r2SCAN on r2SCAN+rVV10 geometries predicts that a C atom (in CH3; bonded to 3 H, and to Ge of the surface) of reacted GaMe3 (split into C2H6ClGa (with Cl from the slab, on Cl) and CH3 (on Ge)) on Si0.5Ge0.5(100)(2×1) surface with one chlorine atom bonded to each end of every dimer (adsorbate coverage of 0.82 per nm²) (remark: one random arrangement of the alloy; other products may be lower) has a ground-state Bader charge of C of -0.39 e, a Bader charge of C with the core hole (hole charge included) of -1.23 e and an extra electrons in the adsorbate's Bader volumes with the core hole relative to the ground state (overestimate of charge transfer) of 0.47.

DD-PBE0 on r2SCAN+rVV10 geometries gives SrZrO3 (perovskite, 8 f.u.) with Y-for-Sr substitution (×2) and Sr vacancy (×1) (configuration: lowest-energy found, stress: none, space group: Pm) (remark: not checked against measurements) a calculated band gap of 5.87 eV.

LAK on r2SCAN geometries predicts that a Ga atom (bonded to 5 O; to 4 O without the defect; 3.76 Å from the defect) at an O vacancy (charge 0; the missing O was bonded to 3 Ga; nearest metals Ga at 1.4 Å, Ga at 1.7 Å, Ga at 2.1 Å, Ga at 3.1 Å and Ga at 3.6 Å) in amorphous In-Ga mixed oxide with a molar In-to-Ga ratio of 1:5 (remark: such values missed their lab check; a learned potential made the glass) has a NQCC C_Q for Ga-71 of -16.4 MHz.

rev-vdW-DF2//r2SCAN+rVV10 predicts that the ligand transfer F* + SiHCl(CH3)2 → H* + SiFCl(CH3)2, which hands H to a top Si atom (originally bonded to 3 O and 1 F) on a-SiO2 surface, F surface density 4.1 nm⁻² (simulation cell with a 1.45 nm² cross-section parallel to the surface) (remark: r2SCAN+rVV10 missed its lab check on barriers; one patch of a glass that a learned potential made; the surface is metastable, as it has a lower form) has an Ea from the adsorbed state of 1.75 eV, a TS energy relative to separated reactants of 1.35 eV, a reverse reaction barrier with the products still adsorbed of 1.69 eV and an overall barrier including desorption (largest rise from any state to a later one) of 1.75 eV.

r2SCAN ΔSCF on r2SCAN+rVV10 geometries predicts that a Hf atom (bonded to 10 C and 2 Cl, and to O of the surface) of intact adsorbed HfCp2Cl2 on HfO2(-111) (monoclinic, hydroxylated, 2.3 terminal OH nm⁻² + 2.3 bridging OH nm⁻²) (adsorbate coverage of 0.76 per nm²) (remark: not checked against measurements; less sure for a transition metal in a compound) has a core-level Hf 4f7/2 binding-energy shift (relative to Hf bonded to 2 Cl and 10 C in gaseous HfCp2Cl2) of -0.57 eV, an initial-state part of the Hf 4f7/2 shift (relative to Hf bonded to 2 Cl and 10 C in gaseous HfCp2Cl2) of 0.39 eV and a final-state (screening) part of the Hf 4f7/2 shift (relative to Hf bonded to 2 Cl and 10 C in gaseous HfCp2Cl2) of -0.96 eV.

TASK on r2SCAN+rVV10 geometries gives a shorted capacitor of polar (Pca21) Hf0.5Zr0.5O2 (001) between O-ended IrO2(100) electrodes (8 cation planes thick, ordered alloy, rutile IrO2 strained to fit the film, abrupt single-domain model, polarization counted from cubic fluorite, with 1/2 O added and 1/2 H added for each outermost cation at its top interface, polarized toward the top interface) (remark: the same calculation in HSE06 missed its lab check; sensitive to spin) an electron barrier height for polarization directed away from the interface of 4.22 eV, a φBn at the interface where P points from the film into the electrode of 4.37 eV, a Schottky barrier for holes ΦBp (P away from the contact) of 1.14 eV and an EF − EV at the interface that the polarisation points towards of 0.99 eV.

r2SCAN predicts that an O atom (bonded to 1 In and 3 Zn; 2.78 Å from the defect) at an O vacancy holding two H (charge 0; as two H on metals; the missing O was bonded to 2 In and 2 Zn; nearest metals Zn at 1.9 Å, In at 2.4 Å, Zn at 2.6 Å, In at 2.8 Å and Zn at 3.0 Å) in amorphous In-Zn mixed oxide with a molar In-to-Zn ratio of 1:2 (remark: such values missed their lab check; a learned potential made the glass) has a ¹⁷O quadrupolar coupling constant C_Q of 1.44 MHz and a η (EFG) of 0.82.

r2SCAN gives an In atom (bonded to 5 O; to 6 O without the defect; 3.02 Å from the defect) at interstitial H (charge -1; as a hydroxyl; nearest metals Zn at 2.3 Å, Zn at 2.4 Å, In at 2.6 Å, Ga at 2.6 Å and Ga at 2.7 Å) in amorphous multicomponent oxide with In, Ga and Zn cations in a mole ratio of 2:3:1 (remark: such values missed their lab check, which had only other elements; a learned potential made the glass; metals trap two of the electrons, and in HSE06 such forms are almost never as stable as charge +1; includes a lasting rearrangement of the glass) a ¹¹⁵In quadrupolar coupling constant C_Q of 207 MHz and a η (EFG) of 0.10.

PBEsol predicts that diffusion of Ta in the plane of the coincidence interface of Cu(111) with Si-terminated 3C-SiC(111) (coincidence-site match of 13:9 surface cells, θ = 13.9°, SiC strain -1.4%, -1.4%) (remark: the same calculation in r2SCAN missed its lab check; an idealized interface) has an activation energy for diffusion along [-101] (including any defect formation energy) of 3.06 eV, an activation energy for diffusion along [1-21] (including any defect formation energy) of 3.06 eV, an activation energy in the easiest direction minus the bulk value of 1.09 eV and a Qgb − Qv + E_seg (minimum over directions, E_seg < 0 for segregation) of 0.06 eV.

RPBE predicts that the fcc Ir(111) / about 10 Å of melt-quenched Ti3SiN4 / fcc Ir(111) junction (the lowest in energy of 3 small samples, listed from the bottom up, close-packed rows parallel, the two leads aligned) (remark: the same calculation in r2SCAN missed its lab check; a learned potential made the glass; the film has at least partly crystallized) has a W_sep,rigid at the weakest cut of 3.17 J m-2, a relaxed work of separation at the weakest unrelaxed cut of 2.97 J m-2, an unrelaxed work of separation of the lower Ir/Ti3SiN4 interface of 4.50 J m-2 and an unrelaxed separation work between the Ti3SiN4 and the overlying Ir of 3.74 J m-2.

RPBE ΔSCF on r2SCAN+rVV10 geometries predicts that a C atom (bonded to 2 H and 2 C; C-C 1.52 Å) of intact adsorbed BuSH on clean W(110) (adsorbate coverage of 0.88 per nm²) (remark: not checked against measurements; at best metastable, as a reacted form is lower; the hole is probably overscreened in this small cell; a charge-transfer final state, so the main line may lie higher) has a core-level C 1s binding-energy shift (relative to C bonded to 2 H and 2 C in gaseous BuSH, 1.52 and 1.53 Å from its heavy neighbours, after adding the adsorbate-free surface's work function) of -0.87 eV.

rev-vdW-DF2 on r2SCAN+rVV10 geometries gives the reaction In-O + HBr → In-Br + H-O of one molecule with one In-O bond in amorphous InGaZnO4 (mean over 3 typical bonds) (remark: the same calculation in r2SCAN+rVV10 missed its lab check on reaction energies; a learned potential made the glass; the search is unsure in glasses with a metal; at some sites the attacked bond doesn't fully break) a reaction energy ΔE referenced to the isolated molecule and the bare glass, negative if favorable of 1.85 eV.